With LAK, we obtain for LuIr3B2 (space group P6/mmm, hexagonal) (remark: not checked against measurements; the lattice has imaginary phonons at 295 K in one or more functionals) a Fermi surface area (both spin channels included) of 18.5 Å⁻², an average Fermi velocity of 6.05 ×10⁵ m/s and a Fermi-level DOS per atom of 0.274 states/(eV atom).